DFT results

Ir<sub>2</sub>Al<sub>3</sub> (space group P-3m1, no. 164); r2SCAN; interband ε<sub>2</sub> at 0.5 eV: 30; interband ε<sub>2</sub> at 0.75 eV: 20; interband ε<sub>2</sub> at 1 eV: 16; interband ε<sub>2</sub> at 1.25 eV: 27; interband ε<sub>2</sub> at 1.5 eV: 19; interband ε<sub>2</sub> at 2 eV: 14
BaSrNiIr (space group R3m, no. 160); r2SCAN+rVV10; modulus of rigidity: 9.6 GPa; E: 25.8 GPa; Poisson ratio: 0.34; ρ: 6.27 g/cc; inverse volume compressibility: 20.2 GPa; universal anisotropy index (5G_V/G<sub>R</sub> + K<sub>V</sub>/K<sub>R</sub> − 6): 21